DFT results

- a-InGaZnO4 model prepared by cooling at 3 K/ps, In atom (neighbours O at 2.08, 2.14, 2.15, 2.22, 2.24 and 2.30 Å; nearest metal Zn at 2.92 Å; 4.73 Å from the defect) at an O vacancy (charge +1; the missing O was bonded to 1 Ga and 2 Zn; nearest metals Ga at 1.8 Å, Zn at 2.1 Å, Zn at 2.1 Å, Zn at 3.2 Å and Zn at 3.5 Å): HSE06 on r2SCAN geometries (remark: a learned potential made the glass; this form is never the stable one in HSE06) integrated s spin density within the atom's PAW sphere 0.003 electrons, p-projected spin density integrated over the atomic PAW sphere 0.000 electrons, local d spin magnetization in the PAW sphere 0.000 electrons
- amorphous In-Ga-Zn oxide (In:Ga:Zn = 1:2:1), In atom (neighbours O at 2.07, 2.14, 2.14, 2.21 and 2.31 Å; nearest metal Ga at 2.96 Å; 5.26 Å from the defect) at an O vacancy (charge +1; the missing O was bonded to 1 In, 2 Ga and 1 Zn; nearest metals Ga at 1.8 Å, In at 1.9 Å, Ga at 2.1 Å, Zn at 2.5 Å and Zn at 3.5 Å): DFT-r2SCAN (remark: a learned potential made the glass; this form is never the stable one in HSE06) integrated s spin density within the atom's PAW sphere 0.004 electrons, p-projected spin density integrated over the atomic PAW sphere 0.002 electrons, local d spin magnetization in the PAW sphere 0.001 electrons
- non-crystalline Ga2O3, O atom (neighbours Ga at 1.82 Å (which has 4 O), Ga at 1.90 Å (4 O), Ga at 1.92 Å (5 O); 2.94 Å from the defect) at an O vacancy (charge +1; the missing O was bonded to 3 Ga; nearest metals Ga at 1.7 Å, Ga at 1.7 Å, Ga at 1.8 Å, Ga at 3.7 Å and Ga at 3.7 Å): DFT-r2SCAN (remark: a learned potential made the glass; this form is never the stable one in HSE06) integrated s spin density within the atom's PAW sphere 0.008 electrons, p-projected spin density integrated over the atomic PAW sphere 0.070 electrons
- non-crystalline In-Ga oxide of metal composition In:Ga = 1:2, In atom (neighbours O at 2.12, 2.14, 2.15 and 2.31 Å; nearest metal Ga at 3.00 Å; 2.0 Å from the defect) with the most spin in its sphere at an O vacancy (charge +1; the missing O was bonded to 1 In and 3 Ga; nearest metals In at 2.0 Å, Ga at 2.1 Å, Ga at 2.2 Å, Ga at 2.4 Å and Ga at 3.1 Å): LAK on r2SCAN geometries (remark: a learned potential made the glass; this form is never the stable one in HSE06) integrated s spin density within the atom's PAW sphere 0.163 electrons, p-projected spin density integrated over the atomic PAW sphere 0.068 electrons, local d spin magnetization in the PAW sphere 0.002 electrons
- a-InGaZnO (In:Ga:Zn = 1:3:2), Zn atom (neighbours O at 1.90, 1.94, 2.00 and 2.03 Å; nearest metal Ga at 2.87 Å; 4.66 Å from the defect) at an O vacancy (charge +1; the missing O was bonded to 3 Ga; nearest metals Ga at 1.7 Å, Ga at 1.8 Å, Ga at 1.9 Å, Zn at 3.5 Å and Zn at 3.5 Å): LAK on r2SCAN geometries (remark: a learned potential made the glass; this form is never the stable one in HSE06) integrated s spin density within the atom's PAW sphere 0.004 electrons, p-projected spin density integrated over the atomic PAW sphere 0.003 electrons, local d spin magnetization in the PAW sphere 0.002 electrons
- non-crystalline In-Zn oxide of metal composition In:Zn = 1:3, O atom (neighbours Zn at 1.90 Å (which has 3 O), Zn at 1.96 Å (4 O), Zn at 1.97 Å (4 O), Zn at 2.19 Å (5 O); 3.84 Å from the defect) at an O vacancy holding one H (charge 0; as H on metal; the missing O was bonded to 2 In and 2 Zn; nearest metals Zn at 2.0 Å, In at 2.1 Å, In at 2.4 Å, Zn at 3.0 Å and Zn at 3.1 Å): LAK on r2SCAN geometries (remark: a learned potential made the glass; this form is never the stable one in HSE06) integrated s spin density within the atom's PAW sphere 0.004 electrons, p-projected spin density integrated over the atomic PAW sphere 0.065 electrons